Task: estimate the r2SCAN+rVV10 result for NiCo2MnNb2O9 (P-3).
Answer: bulk modulus 180 GPa

Task: estimate the DFT (r2SCAN) result for eta-carbide-type Hf4Ni2O.
Answer: bulk modulus 166 GPa

Task: estimate the DFT (r2SCAN) result for the Co-Pt compound Co5Pt4 (C2/m).
Answer: bulk modulus 223 GPa

Task: estimate the DFT (r2SCAN) result for Ta2WC3 (tantalum tungsten carbide) (P-3m1).
Answer: bulk modulus 355 GPa

Task: estimate the DFT (r2SCAN) result for Zr2GeO6 (C2/c).
Answer: bulk modulus 206 GPa

Task: estimate the DFT (r2SCAN) result for FeNiSi4 (iron nickel silicide) (P4/mmm).
Answer: bulk modulus 169 GPa

Q: What does DFT (r2SCAN) give for the Ti-Rh-Ir compound TiRh3Ir8 (P-3m1)?
A: The bulk modulus is 336 GPa.

Q: What does r2SCAN+rVV10 give for Au2SiS3 (P-1)?
A: The bulk modulus is 17 GPa.